Computed values

PBEsol with spin–orbit coupling + Boltzmann transport run on face-centered cubic Ir(100) with randomly deposited, annealed H at an areal density of 7.6 atoms/nm², mean of 2 samples, 118 Å² surface cell (remark: the same calculation in r2SCAN missed its lab check) finished: degree of diffuse electron scattering, 1 - p (0 when purely specular) = 0.456, resistivity increase due to surface scattering times film thickness, per surface, for thick films = 3.51 μΩ cm nm
r²SCAN + Boltzmann transport run on face-centered cubic Al(111) with randomly deposited, annealed H at an areal density of 8.1 atoms/nm², mean of 2 samples, 111 Å² surface cell (remark: this method missed its lab check) finished: degree of diffuse electron scattering, 1 - p (0 when purely specular) = 0.786, resistivity increase due to surface scattering times film thickness, per surface, for thick films = 7.45 μΩ cm nm
PBEsol + Boltzmann transport run on clean, flat (100) facet of C2/m-structured CuAl with Cu termination, cut with its top layer 0.14 Å above the next (Al) layer, primitive surface cell, cell with β = 125° (remark: the same calculation in r2SCAN missed its lab check on pure metals) finished: degree of diffuse electron scattering, 1 - p (0 when purely specular) = 0.257, resistivity increase due to surface scattering times film thickness, per surface, for thick films, averaged over the direction of current flow = 5.18 μΩ cm nm, thickness-normalised excess resistivity Δρ·d for one surface of a thick film, current in the [010] direction = 3.69 μΩ cm nm, thickness-normalised excess resistivity Δρ·d for one surface of a thick film, current in the [001] direction = 6.66 μΩ cm nm, complement of the specularity parameter, 1 - p, before structural relaxation (0 for specular scattering) = 0.284, thickness-normalised excess resistivity Δρ·d for one surface of a thick film, 100% diffuse scattering = 20.13 μΩ cm nm
PBEsol + Boltzmann transport run on CsCl-type NiAl(110) with one surface Ni vacancy per cell, 93 Å² surface cell (remark: the same calculation in r2SCAN missed its lab check on pure metals) finished: degree of diffuse electron scattering, 1 - p (0 when purely specular) = 0.365, resistivity increase due to surface scattering times film thickness, per surface, for thick films, averaged over the direction of current flow = 5.02 μΩ cm nm, thickness-normalised excess resistivity Δρ·d for one surface of a thick film, current in the [001] direction = 5.04 μΩ cm nm, thickness-normalised excess resistivity Δρ·d for one surface of a thick film, current in the [11̄0] direction = 4.98 μΩ cm nm, defect cross-section for diffuse scattering = 16.0 Å², Δ(ρt)/nd with nd in nm⁻² (clean surface as reference) = 2.21 μΩ cm nm
LAK + Boltzmann transport run on fcc Cu(110) with a single H adatom per supercell, 108 Å² surface cell (remark: the same calculation in r2SCAN missed its lab check) finished: degree of diffuse electron scattering, 1 - p (0 when purely specular) = 0.248, resistivity increase due to surface scattering times film thickness, per surface, for thick films, averaged over the direction of current flow = 3.26 μΩ cm nm, thickness-normalised excess resistivity Δρ·d for one surface of a thick film, current in the [11̄0] direction = 2.76 μΩ cm nm, thickness-normalised excess resistivity Δρ·d for one surface of a thick film, current in the [001] direction = 3.78 μΩ cm nm, defect cross-section for diffuse scattering = 14.9 Å², Δ(ρt)/nd with nd in nm⁻² (clean surface as reference) = 1.97 μΩ cm nm
LAK + Boltzmann transport run on Ti/Mo(211) (bcc) with one Ti adatom per cell, 146 Å² surface cell (remark: the same calculation in r2SCAN missed its lab check) finished: degree of diffuse electron scattering, 1 - p (0 when purely specular) = 0.596, resistivity increase due to surface scattering times film thickness, per surface, for thick films, averaged over the direction of current flow = 7.07 μΩ cm nm, thickness-normalised excess resistivity Δρ·d for one surface of a thick film, current in the [11̄1̄] direction = 6.61 μΩ cm nm, thickness-normalised excess resistivity Δρ·d for one surface of a thick film, current in the [011̄] direction = 7.53 μΩ cm nm, defect cross-section for diffuse scattering = 33.9 Å², Δ(ρt)/nd with nd in nm⁻² (clean surface as reference) = 4.02 μΩ cm nm
r²SCAN + Boltzmann transport run on hexagonal close-packed Ru(112̄0) with one O adsorbate per cell, 80 Å² surface cell (remark: this method missed its lab check) finished: degree of diffuse electron scattering, 1 - p (0 when purely specular) = 0.724, resistivity increase due to surface scattering times film thickness, per surface, for thick films, averaged over the direction of current flow = 5.58 μΩ cm nm, thickness-normalised excess resistivity Δρ·d for one surface of a thick film, current in the [0001] direction = 3.00 μΩ cm nm, thickness-normalised excess resistivity Δρ·d for one surface of a thick film, current in the [11̄00] direction = 8.15 μΩ cm nm, defect cross-section for diffuse scattering = 7.7 Å², Δ(ρt)/nd with nd in nm⁻² (clean surface as reference) = 0.59 μΩ cm nm
PBEsol + Boltzmann transport run on Cl/Al₃Li(111) (L1_2, 1 adatom/cell), 111 Å² surface cell (remark: the same calculation in r2SCAN missed its lab check on pure metals) finished: degree of diffuse electron scattering, 1 - p (0 when purely specular) = 0.702, resistivity increase due to surface scattering times film thickness, per surface, for thick films = 9.92 μΩ cm nm, defect cross-section for diffuse scattering = 1.8 Å², Δ(ρt)/nd with nd in nm⁻² (clean surface as reference) = 0.25 μΩ cm nm
LAK + Boltzmann transport run on MnP-type NiSi(010) roughened by 0.25 monolayer of its own atoms on random lattice sites, mean of 2 samples, 114 Å² surface cell (remark: the same calculation in r2SCAN missed its lab check on pure metals) finished: degree of diffuse electron scattering, 1 - p (0 when purely specular) = 0.882, resistivity increase due to surface scattering times film thickness, per surface, for thick films, averaged over the direction of current flow = 19.19 μΩ cm nm, thickness-normalised excess resistivity Δρ·d for one surface of a thick film, current in the [100] direction = 14.64 μΩ cm nm, thickness-normalised excess resistivity Δρ·d for one surface of a thick film, current in the [001] direction = 23.74 μΩ cm nm
LAK + Boltzmann transport run on fcc Rh(111) with one adsorbed Rh atom per cell, 100 Å² surface cell (remark: the same calculation in r2SCAN missed its lab check) finished: degree of diffuse electron scattering, 1 - p (0 when purely specular) = 0.834, resistivity increase due to surface scattering times film thickness, per surface, for thick films = 4.32 μΩ cm nm, defect cross-section for diffuse scattering = 18.0 Å², Δ(ρt)/nd with nd in nm⁻² (clean surface as reference) = 0.93 μΩ cm nm
PBEsol + Boltzmann transport run on Si-terminated fluorite CoSi2(100) with a flat, clean surface, 113 Å² surface cell (remark: the same calculation in r2SCAN missed its lab check on pure metals; the bare face reconstructs in this cell) finished: degree of diffuse electron scattering, 1 - p (0 when purely specular) = 0.637, resistivity increase due to surface scattering times film thickness, per surface, for thick films = 10.54 μΩ cm nm, complement of the specularity parameter, 1 - p, before structural relaxation (0 for specular scattering) = 0.089, thickness-normalised excess resistivity Δρ·d for one surface of a thick film, 100% diffuse scattering = 16.54 μΩ cm nm
r²SCAN + Boltzmann transport run on Si-terminated fluorite NiSi2(111) roughened by 0.75 monolayer of its own atoms on random lattice sites, mean of 2 samples, cut with its top layer 0.78 Å above the next (Ni) layer, 151 Å² surface cell (remark: this method missed its lab check on pure metals) finished: degree of diffuse electron scattering, 1 - p (0 when purely specular) = 0.726, resistivity increase due to surface scattering times film thickness, per surface, for thick films = 22.00 μΩ cm nm
r²SCAN + Boltzmann transport run on P-3m1 Pt2Al3(01-12) with one adsorbed Cl atom per cell, 151 Å² surface cell (remark: this method missed its lab check on pure metals) finished: degree of diffuse electron scattering, 1 - p (0 when purely specular) = 0.553, resistivity increase due to surface scattering times film thickness, per surface, for thick films, averaged over the direction of current flow = 15.97 μΩ cm nm, thickness-normalised excess resistivity Δρ·d for one surface of a thick film, current in the [21̄1̄0] direction = 4.33 μΩ cm nm, thickness-normalised excess resistivity Δρ·d for one surface of a thick film, current in the [011̄1̄] direction = 27.77 μΩ cm nm, defect cross-section for diffuse scattering = 5.3 Å², Δ(ρt)/nd with nd in nm⁻² (clean surface as reference) = 1.52 μΩ cm nm
r²SCAN + Boltzmann transport run on RhAl (CsCl-type) (100) plane, Al-terminated, no roughness or adsorbates, primitive surface cell (remark: this method missed its lab check on pure metals) finished: degree of diffuse electron scattering, 1 - p (0 when purely specular) = 0.038, resistivity increase due to surface scattering times film thickness, per surface, for thick films = 1.58 μΩ cm nm, complement of the specularity parameter, 1 - p, before structural relaxation (0 for specular scattering) = 0.039, thickness-normalised excess resistivity Δρ·d for one surface of a thick film, 100% diffuse scattering = 41.83 μΩ cm nm
r²SCAN + Boltzmann transport run on Al-terminated D022 Al3Ta(001) with a flat, clean surface, primitive surface cell (remark: this method missed its lab check on pure metals) finished: degree of diffuse electron scattering, 1 - p (0 when purely specular) = 0.024, resistivity increase due to surface scattering times film thickness, per surface, for thick films = 2.34 μΩ cm nm, complement of the specularity parameter, 1 - p, before structural relaxation (0 for specular scattering) = 0.023, thickness-normalised excess resistivity Δρ·d for one surface of a thick film, 100% diffuse scattering = 99.00 μΩ cm nm
LAK + Boltzmann transport run on O/W(100) (bcc) with one O adatom per cell, 161 Å² surface cell (remark: the same calculation in r2SCAN missed its lab check; the bare face reconstructs in this cell) finished: degree of diffuse electron scattering, 1 - p (0 when purely specular) = 0.513, resistivity increase due to surface scattering times film thickness, per surface, for thick films = 11.76 μΩ cm nm, defect cross-section for diffuse scattering = 24.3 Å², Δ(ρt)/nd with nd in nm⁻² (clean surface as reference) = 5.57 μΩ cm nm